Calculated properties

Calculations on an ultrathin sheet of CaCdI4 (C2/m, monoclinic) (number of layers: 2) with r²SCAN+D3(BJ)+SOC yield a cleaving energy of 0.19 J m⁻².

With vdW-DF2, we obtain for a sheet of CaPb2O2Cl2 (C2/m) (2 layers) a cleaving energy of 0.38 J m⁻².